Simulation summary

According to rVV10, C₆H₁₆B₂Cl₄N₂ [P-1, no. 2] (+3% biaxial strain parallel to (001)) has a mean electron effective mass of 1.09 m_e.
According to sX-LDA, LaLi₃Al₂ [P6/mmm, no. 191] (+1% strain applied along the [11-20] axis) (remark: doubtful: the cells may differ in a second way, such as a distortion that only some of them made, so their differences needn't come from the stated change) has a density of states within about 0.2 eV of the Fermi level of 0.599 states/eV per atom.
According to SG4, Ba₈Cu₃Au₃Zn₂ [Fmm2, no. 42] (Fmm2 configuration, 100% heteroatomic pairs) has a density of states within about 0.4 eV of the Fermi level of 0.753 states/eV per atom.
At the PBEsol level, MnFe₂Pt₂Pd₅ [P4mm, no. 99] (-0.8% biaxial strain parallel to (001)) shows a net magnetic moment of 1.16 μB/atom.
According to PBEsol, FeSi-type chromium monogermanide (parallel (FM) spin order) has a volume of 13.0 Å³/atom.
At the r2SCAN+rVV10 level, ZrTiWTe6 [P-31c] shows a volume of 27.7 Å³/atom.
According to r2SCAN, Ca₂TeF₂ [P-3m1, no. 164] has a shear modulus (Hill average) of 28.35 GPa, a Young's modulus (Hill average) of 72.02 GPa, an elastic constant C11 of 74.30 GPa, an elastic constant C12 of 30.03 GPa and an elastic constant C13 of 39.71 GPa.
According to PET-OMAD-S+D3(BJ) (machine-learned potential), BeCd₃TeS₃ [Amm2, no. 38] has a bulk modulus of 64 GPa.